First-principles data

Au6Pd (P4/mmm, No. 123), neutral palladium vacancy defect (Vac_Pd), 28-atom cell by HSE06 → N(E) within ~0.4 eV of EF 0.229 states/eV per atom
NiBiTe (Pmn21), Al substituting for Ni, 1 in 8 by r2SCAN → N(E) within ~0.4 eV of EF 0.463 states/eV per atom
orthorhombic CuO2Sr, nitrogen incorporated on the oxygen sublattice (N_O) (3-fold site), 1 in 16 by r2SCAN → N(E) within ~0.4 eV of EF 0.191 states/eV per atom
Bi2FeSc3Zr3 (P-62m, No. 189), tungsten incorporated on the zirconium sublattice (W_Zr), 11.1% W by MGGAC (remark: doubtful: the cells may differ in a second way, such as a distortion that only some of them made, so their differences needn't come from the stated change) → N(E) within ~0.4 eV of EF 0.842 states/eV per atom
AuCa2Sr (P4/mmm, No. 123), neutral calcium vacancy defect (Vac_Ca), 32-atom cell by r2SCAN → N(E) within ~0.4 eV of EF 0.853 states/eV per atom
Sr3Ir4Ga4 (I-42m), Sn substituting for Ga, 1 in 12 by r2SCAN+SOC → N(E) within ~0.4 eV of EF 0.511 states/eV per atom
C3Ge6Si5 (Cm, No. 8), neutral germanium vacancy defect (Vac_Ge) (site 6 of 6), 28-atom cell by r2SCAN → N(E) within ~0.4 eV of EF 0.092 states/eV per atom
Au3In4Sn2 (P-3m1), Zn substituting for Sn, 1 in 8 by HSEsol → N(E) within ~0.4 eV of EF 0.275 states/eV per atom